compound & space group & system & theory & remark & result \\
\hline
the reaction RhCp(CO)2* → Rh(CO)2* + (Cp)* on Rh(211) precovered with 1.7 (Cp) per nm² & - & 1.78 nm² cell & rev-vdW-DF2 & this method missed its lab check on clean surfaces' barriers; the layer rearranges into a higher form than its reference, and a lower one may exist; an adsorbate's ring lies on the surface, and has nearly left its metal; the search may have missed a lower arrangement of the layer & activation barrier from the adsorbed reactant 0.47 eV \\
cassiterite (tin(IV) oxide) & - & platinum at the tin position, charge +1, spin 1/2, about D2h symmetry, nucleus: O with 1 Pt at 1.94 Å and 2 Sn at 2.16 Å, 1.94 Å from the atom with the most spin, mean of 2 alike & PBEsol on HSE06 geometries & - & isotropic ¹⁷O hyperfine coupling a -7.74 MHz; axial ¹⁷O hyperfine coupling b (A∥ = a + 2b) -26.9 MHz; quadrupole coupling eQVzz/h of ¹⁷O -5.82 MHz; net spin on the atom (in its Voronoi cell) 0.176 electrons \\
hexagonal lanthanum sesquioxide & P-3m1 & oxygen monovacancy adjacent to strontium at the lanthanum position, charge 0, spin 1/2, on the O site with 6 La at a mean 2.73 Å, about Cs symmetry, nucleus: La with 6 O at 2.30 to 2.71 Å, 4.12 Å from the atom with the most spin, mean of 2 alike & DD-PBE0 on HSE06 geometries & the isotropic part lacks core polarization & isotropic ¹³⁹La hyperfine coupling a 123 MHz; axial ¹³⁹La hyperfine coupling b (A∥ = a + 2b) 20.9 MHz \\
acid-assisted hydrolytic rupture of the Si–Br bond in Si(SiH$_{3}$)$_{3}$–Br (a cluster mimicking halogen-etched silicon) by the H$_{3}$O⁺ ion in aqueous media & - & 4 additional explicit water molecules, 1 M etchant, associative mechanism & ωB97M-V/C-PCM//B3LYP-D4 & this method missed its lab check; no saddle was found, so a constrained structure stands in for it; probably too high, as the hydronium must stay beside the bond & Gibbs energy of the first transition state relative to the separated reactants (Si-O forms, 25 °C) 64.9 kJ/mol \\
zinc-blende gallium monoarsenide & - & sulfur at the arsenic position adjacent to gallium on the arsenic site, energetically preferred configuration in each charge state & hybrid DFT (HSE06) & - & lowest principal value of the elastic dipole (positive if it expands the crystal) (charge -1, Fermi level at the valence band top) 0.7 eV; middle principal value of the elastic dipole (positive if it expands the crystal) (charge -1, Fermi level at the valence band top) 1.3 eV; highest principal value of the elastic dipole (positive if it expands the crystal) (charge -1, Fermi level at the valence band top) 1.9 eV \\
hexagonal gallium mononitride & - & zinc at the gallium position adjacent to lithium at the gallium position, total spin moment of 2 μB in the +1 charge state and 1 μB in the 0 charge state & HISS & such barriers missed their lab check, and real ones can be far lower & classical capture barrier from the configuration-coordinate curves (electron capture at charge +1) 0.95 eV; Marcus capture barrier (electron capture at charge +1) 0.92 eV; classical capture barrier from the configuration-coordinate curves (hole capture at charge 0) 0.00 eV; Marcus capture barrier (hole capture at charge 0) 0.01 eV \\
layered hexagonal AlN co-doped with 8.33 cat% B and 8.33 cat% La, held flat & - & 0 GPa, Al$_{40}$B$_{4}$La$_{4}$N$_{48}$ quasirandom supercell, single configuration & r2SCAN+rVV10 & - & effective coordination number of Al 4.2; mean bond length of Al 1.933 Å; effective coordination number of B 2.9; mean bond length of B 1.531 Å; effective coordination number of La 4.3; mean bond length of La 2.314 Å \\
indium zinc oxide (amorphous, 1 In per 1 Zn) & - & O atom (bonded to 1 In and 3 Zn; 3.87 Å from the defect) at an O vacancy (charge 0; the missing O was bonded to 1 In and 3 Zn; nearest metals In at 1.5 Å, Zn at 1.9 Å, Zn at 2.2 Å, Zn at 2.9 Å and Zn at 3.3 Å) & LAK on r2SCAN geometries & such values missed their lab check; a learned potential made the glass; the sign means little, as η is near 1 & quadrupole coupling C_Q of ¹⁷O 2.83 MHz \\
thermal ALD of HfN on Hf/N-terminated HfN(100) from Hf(N(CH3)2)3Cp, then N2H4 & - & doses: 10 Pa for 2 s then 100 Pa for 10 s, with 5 s purges & a mean-field microkinetic model on optB88-vdW//rev-vdW-DF2 (worse than guessing on published processes) & this model missed its lab check; the model lacks some of a nitride's states, so a lack of growth may be false; growth from the precursor alone may be false; the model has no sink for the precursor's carbon, so any that stays limits growth; saturation is unsure, as dense layers rebuild the surface; no growth of HfN; that may be false, as this functional puts deposition too far uphill & net Hf growth per cycle (100 °C) 0.00 atoms/nm²; net N growth per cycle (100 °C) 0.00 atoms/nm²; net Hf growth per cycle (200 °C) 0.00 atoms/nm²; net N growth per cycle (200 °C) 0.00 atoms/nm²; net Hf growth per cycle (300 °C) 0.082 atoms/nm²; net N growth per cycle (300 °C) 0.11 atoms/nm² \\
ZrSiO4 & I41/amd & Mo on Zr's site & hybrid DFT (HSE06) & less sure for a partly filled d or f shell; the carriers may be the host's own; a charge may not be stable; the host's gap may be too narrow & transition level above valence band (-1/-2) 6.04 eV; transition level below conduction band (-1/-2) 0.42 eV \\
amorphous Ga-Zn oxide (Ga:Zn = 1:5) & - & O atom (neighbours Zn at 1.77 Å (which has 2 O), Zn at 1.91 Å (4 O), Zn at 1.92 Å (4 O); 3.07 Å from the defect) at an O vacancy (charge +2; the missing O was bonded to 1 Ga and 2 Zn; nearest metals Ga at 1.8 Å, Zn at 2.1 Å, Zn at 2.5 Å, Zn at 3.2 Å and Zn at 3.6 Å), 1 eV broadening, energy scale calibrated to ZnO's measured peak & r2SCAN with a full core hole & not checked against measurements; a learned potential made the glass & peak cross-section of the O K-edge absorption (1st of 4 peaks) 0.79 Mb; peak cross-section of the O K-edge absorption (2nd of 4 peaks) 0.80 Mb; peak cross-section of the O K-edge absorption (3rd of 4 peaks) 0.54 Mb; peak cross-section of the O K-edge absorption (4th of 4 peaks) 0.52 Mb \\
aqueous-phase scission of the indium–oxygen bond in In(OH)F(H$_{2}$O)-OIn(OH)$_{2}$(H$_{2}$O) (a molecular model for In$_{2}$O$_{3}$) by H$_{3}$PO$_{4}$ & - & 3 extra explicit H2O, [etchant] = 1 M, incoming ligand coordinates to the metal first & B3LYP-D4/C-PCM & this method missed its lab check; the metal has fewer neighbors than in many solids, so may react far more easily than its film; the metal may hold too few waters; ωB97M-V's barriers on metals are below measured ones; forms with a further bridge, which can be much lower, were left out & Gibbs energy rise at 25 °C (between the two points that set ωB97M-V's barrier) 43.4 kJ/mol \\
gaseous B(OH) & - & name: hydroxoboron & binary-encounter-Bethe (BEB) theory on G0W0 levels//ωB97X-D3(BJ) & not checked against measurements & electron-impact ionization rate coefficient (Maxwellian electrons, kT = 2 eV) 1.4e-16 m³/s; electron-impact ionization rate coefficient (Maxwellian electrons, kT = 3 eV) 9.8e-16 m³/s; electron-impact ionization rate coefficient (Maxwellian electrons, kT = 5 eV) 5.7e-15 m³/s; electron-impact ionization rate coefficient (Maxwellian electrons, kT = 10 eV) 2.8e-14 m³/s \\
interstitial O near the interface of orthorhombic HfO2(100) on amorphous SiO2 & - & 1.2 Å into the amorphous SiO2 from interface 1, bonded to 2 O at charge +2, bonded to 1 Hf + 1 Si at charge -2 & TASK & one site in one model; one charge is only metastable; includes a wider rearrangement of the stack; the defect moves or rebonds away from this site; its depth differs with its charge; the same calculation in HSE06 missed its lab check & transition level above valence band of orthorhombic HfO2 (+2/+1) -0.19 eV \\
aqueous-phase scission of the scandium–oxygen bond in ScCl$_{2}$(H$_{2}$O)-OSc(OH)$_{2}$(H$_{2}$O) (a molecular model for Sc$_{2}$O$_{3}$) by HF & - & 3 extra explicit H2O, [etchant] = 1 M, incoming ligand coordinates to the metal first & r2SCAN-D4/SMD//B3LYP-D4 & this method missed its lab check; includes the metal's uptake of water; the metal may hold too few waters; forms with a further bridge, which can be much lower, were left out & Gibbs energy of the reactant complex relative to the separated reactants (25 °C) -95.2 kJ/mol; Gibbs energy of the first transition state relative to the separated reactants (Sc-F forms, 25 °C) -73.0 kJ/mol; Gibbs energy of the intermediate relative to the separated reactants (with the bond whole and a new group other than water on the metal, 25 °C) -141.6 kJ/mol; Gibbs energy of the second transition state relative to the separated reactants (Sc-O breaks, 25 °C) -93.3 kJ/mol; Gibbs energy of the product complex relative to the separated reactants (25 °C) -108.3 kJ/mol \\
β-Si3N4(0001) with 6.0 NH2 and 6.0 NH per nm² & - & reaction N-H* + Pt(MeCp)Me3 → N-Pt(MeCp)Me2* + CH4 (first ligand exchange), 1.50 nm² cell & HSE06-D3(BJ)//r2SCAN+rVV10 & - & calculated gap of the thin slab with its surface states (before the step) 4.14 eV; highest occupied level of the slab (before the step, relative to vacuum) -4.87 eV; lowest unoccupied level of the slab (before the step, relative to vacuum) -0.73 eV; calculated gap of the thin slab with its surface states (after the step, with any gaseous product gone) 3.19 eV; highest occupied level of the slab (after the step, with any gaseous product gone, relative to vacuum) -4.62 eV; lowest unoccupied level of the slab (after the step, with any gaseous product gone, relative to vacuum) -1.43 eV \\
indium gallium oxide (amorphous, 1 In per 5 Ga) & - & O atom (bonded to 3 Ga; to 2 Ga without the defect; 3.54 Å from the defect) at interstitial H (charge -1; as a hydroxyl; nearest metals Ga at 2.5 Å, Ga at 2.6 Å, Ga at 2.8 Å, Ga at 3.0 Å and Ga at 3.2 Å) & LAK on r2SCAN geometries & such values missed their lab check; a learned potential made the glass; metals trap two of the electrons, and in HSE06 such forms are almost never as stable as charge +1; includes a lasting rearrangement of the glass & quadrupole coupling C_Q of ¹⁷O 3.07 MHz \\
a-InGaZnO$_{4}$ model prepared by cooling at 3 K/ps & - & O atom (bonded to 1 In, 1 Ga and 1 Zn; 3.05 Å from the defect) at an O vacancy (charge 0; the missing O was bonded to 2 In and 2 Zn; nearest metals In at 1.9 Å, In at 1.9 Å, Zn at 2.2 Å, Zn at 2.3 Å and Ga at 3.4 Å) & DFT (r2SCAN) & not checked against measurements; a learned potential made the glass; with the core hole its sign may differ & initial-state O 1s binding-energy shift (relative to its element's mean in the defect-free film) -0.04 eV; initial-state O 1s binding-energy shift (relative to the same atom without the defect) 0.25 eV \\
the gas-phase ligand exchange Rh(C2H4)2(acac) + GeH4 → RhH(C2H4)2 + GeH3OC(CH3)(CHC(CH3)(O)) & - & acac: acetylacetonate & ωB97M-V//ωB97X-D3(BJ) & not checked against measurements; a far lower saddle may exist & transition-state enthalpy at 298 K (relative to the separated reactants, singlet path, step 1 of 2) 33.5 kJ/mol \\
α-cristobalite SiO$_{2}$(101) slab bearing 4.9 single silanols (≡Si-OH) per square nanometer of surface & - & band of the Hf-N stretch of N bonded to two C and Hf (mixed with the rock of CH3 bonded to C; one mode per cell) at the reacting site before the step O-Hf(NEtMe)(OH)2* + H2O → O-Hf(OH)3* + HNEtMe (earlier: Hf(NEtMe)4 binds at O-H and loses NEtMe as HNEtMe, then H2O replaces the grafted group's NEtMe with OH, releasing HNEtMe (twice)), lateral cell size 1.6 nm² & DFT (PBEsol) & - & mean length of the stretching bonds 2.009 Å \\
gas-phase protolysis of bis(ethylene)(cyclopentadienyl)rhodium(I) with PH$_{3}$ to Rh(C$_{2}$H$_{4}$)$_{2}$(PH$_{2}$) + CpH & - & - & ωB97X-D3(BJ) & - & Rh-C distance (reacting bond in the first reactant) 2.20 Å; Rh-C Mayer bond order (reacting bond in the first reactant) 1.83; Hirshfeld charge on the Rh in the first reactant 0.37 e; H-P distance (reacting bond in the second reactant) 1.42 Å; H-P Mayer bond order (reacting bond in the second reactant) 0.98 \\
Ni3Si & Pm-3m & P trapped at a vacancy of Ni, P next to 11 Ni and 1 Si, one Si atom moved from its own site to a site of Ni, including the vacancy's formation, P taken from P2 gas, removed Ni referred to the pure element & RPBE on rescaled r2SCAN geometries & not checked against measurements & solution energy (without zero-point energy) -0.20 eV; solution energy (with zero-point energy from r2SCAN) -0.18 eV \\
monoclinic hafnium(IV) oxide & - & zirconium at the hafnium position adjacent to lanthanum at the hafnium position, charge 0, spin 1/2, about C1 symmetry, nucleus: O with 2 Hf at 2.04 to 2.10 Å, 1 O at 2.09 Å and 1 La at 2.36 Å, with the most spin & r2SCAN on HSE06 geometries & in a test radical the isotropic part was over 25% off the all-electron value & isotropic ¹⁷O hyperfine coupling a -77.5 MHz; axial ¹⁷O hyperfine coupling b (A∥ = a + 2b) -76.9 MHz \\
Al(C2H5)3 adsorbed on Al/Ni-terminated NiAl(110) precovered with 2.4 acac per nm² & - & 1.64 nm² cell, acac: acetylacetonate & RPBE//rev-vdW-DF2 & the same calculation in rev-vdW-DF2 missed its lab check on clean surfaces; the clean surface's cell may differ in width; it binds differently on the clean surface & change in adsorption energy from the clean surface (positive if weaker) 2.53 eV \\
4H-SiC & P63mc & P on Si's site next to interstitial N, 4H polytype, charge +1, C1 symmetry, local vibrational mode: the 3rd highest of 4 & DFT (r2SCAN) & may lie within the host's longitudinal optical band & harmonic wavenumber 1009 cm-1; harmonic wavenumber (¹⁵N in place of ¹⁴N at the defect's N) 985 cm-1 \\
Sr$_{5}$Ti$_{4}$O$_{13}$ in the Ruddlesden-Popper structure with 4 substitutional Pb on the Sr sublattice per 2-formula-unit cell & - & minimum-energy arrangement found, unstressed, space group P-1, Ruddlesden-Popper parent axes a ≤ b & DFT (PBEsol) & the same calculation in PBEsol on the r2SCAN+rVV10 structure missed its lab check & optical permittivity along a 6.75; optical permittivity along b 6.26; optical permittivity along c 6.61 \\
reaction Al(CH3)3* → Al(CH3)2* + CH3* on Al/Sc-terminated Al3Sc(111) precovered with 2.5 (MeCp) per nm² & - & simulation cell of 2.03 nm² in the surface plane & rev-vdW-DF2 & the surface itself rearranges; the layer rearranges into a higher form than its reference, and a lower one may exist; may include a further rebuilding of the surface & Al-C distance in the transition state (breaking bond) 2.77 Å; magnitude of the transition state's imaginary frequency (rigid slab) 149 cm-1; net Bader charge on the adsorbate in the transition state -0.97 e; zero-point correction to the forward barrier 0.01 eV \\
LaF$_{3}$ (0001) surface & - & ligand transfer F* + BCl3 → Cl* + BFCl2, which hands Cl to a top La atom (originally bonded to 9 F; already with 1 Cl in place of as many F), lateral cell area of 1.33 nm² & RPBE//r2SCAN+rVV10 & not checked against measurements; other bonds change too & reaction energy (from the separated reactants to the separated products) -0.43 eV; reaction energy (from the separated reactants to the adsorbed products, before desorption) -0.23 eV; desorption energy of the gaseous product -0.20 eV \\
wurtzite aluminium nitride & P6$_{3}$mc & iron at the aluminum position, charge +1, spin 2, about C3v symmetry, nucleus: Al with 4 N at 1.87 to 1.90 Å, 3.14 Å from the atom with the most spin, mean of 6 alike & DD-PBE0 on HSE06 geometries & the sign means little, as η is near 1 & quadrupole coupling eQVzz/h of ²⁷Al -2.60 MHz \\
O diffusion in bulk Ru & - & - & DFT (r2SCAN) & this method missed its lab check & energy of the substitutional O above the most stable state of O there 0.29 eV; energy of the interstitial O above the most stable state of O there 0.00 eV \\
one In atom adsorbed on 4% biaxially tensile-strained free-standing pristine monolayer h-BN & - & - & r2SCAN+rVV10 & not checked against measurements & barrier to pass through the sheet from where it lands 7.78 eV \\
bare cubic TaN(100), distorted & - & Cl atom (in ClMoO2; bonded to Mo) of the adsorbed product of the step MoO2Cl2 → MoO2Cl* + Cl*, coverage 0.65 per nm² & r2SCAN on r2SCAN+rVV10 geometries & the thin slab distorts; the surface is metastable, as it has a lower form; the program warned about the relaxation's electronic state; the product may have lower forms & Bader charge of Cl (ground state) -0.54 e; Bader charge of Cl (with the core hole, counting its charge) 0.02 e; adsorbate's gain of Bader electrons with the core hole (which overstates the charge transfer) 0.79 \\